Sn5Si (P-62m) was studied in GGA-PBEsol (remark: doubtful), where its density of states within about 0.2 eV of the Fermi level equals 0.480 states/eV per atom, its Drude plasma energy (mean over directions) equals 10.20 eV and its Drude plasma energy (along c) equals 10.27 eV. Within optB88-vdW, ScAgSn (P-6m2) is found to have a density of states within about 0.2 eV of the Fermi level of 0.586 states/eV per atom and a mean Fermi velocity of 4.388 10⁵ m/s. the magnesium zinc selenide MgZnSe2 (P-4m2, tetragonal) (4/4 SL) was studied in GGA-PBEsol, where its mean lattice thermal conductivity at 300 K equals 10.61 W/(m K), its lattice thermal conductivity across the c axis at 300 K equals 11.71 W/(m K), its lattice thermal conductivity along the c axis at 300 K equals 8.403 W/(m K) and its mean lattice thermal conductivity at 300 K with a single isotope of each element equals 11.11 W/(m K). Within RPA@r2SCAN, LaYRh2 (Pm) is found to have an energy of mixing from LaRh and YRh in the Cmcm structure of 11.56 meV/atom.